DD-PBE0 on HSE06 geometries predicts that the H–Ag complex (H_i–Ag_Si) in diamond cubic elemental silicon (charge +1, spin 1/2, about C1 symmetry, nucleus: Si with 4 Si at 2.33 to 2.36 Å, 6.14 Å from the atom with the most spin) has an atomic spin population (Voronoi partitioning) of 0.032 electrons.
r²SCAN on HSE06 geometries predicts that B on C's site in 4H-SiC [P63mc] (4H polytype, charge +1, spin 1, on the quasi-cubic site of C, about Cs symmetry, nucleus: Si with 3 C at 1.88 to 1.89 Å and 1 B at 1.93 Å, 1.93 Å from the atom with the most spin) (remark: the ground state is unsure) has an atomic spin population (Voronoi partitioning) of -0.001 electrons.
PBEsol on HSE06 geometries predicts that a Pt dopant on a Si site (Pt_Si) in α-quartz silicon(IV) oxide (charge +1, spin 1/2, about C2 symmetry, nucleus: Pt with 4 O at 1.83 to 1.89 Å, part of the defect and with the most spin) (remark: the ground state is unsure) has an atomic spin population (Voronoi partitioning) of 0.407 electrons.
r²SCAN on HSE06 geometries gives a Mg dopant on a Si site (Mg_Si) in beta-trisilicon tetranitride (charge 0, spin 1, about Cs symmetry, nucleus: Si with 4 N at 1.72 to 1.74 Å, 1.74 Å from the atom with the most spin) an atomic spin population (Voronoi partitioning) of -0.002 electrons.
DD-PBE0 on HSE06 geometries gives a vacancy of O next to a vacancy of O in monoclinic HfO2 [P21/c] (charge +1, spin 1/2, on the O site with 4 Hf at a mean 2.20 Å and the O site with 3 Hf at a mean 2.08 Å, about C1 symmetry, nucleus: Hf with 5 O at 2.03 to 2.23 Å, 3.43 Å from the atom with the most spin) an atomic spin population (Voronoi partitioning) of 0.201 electrons.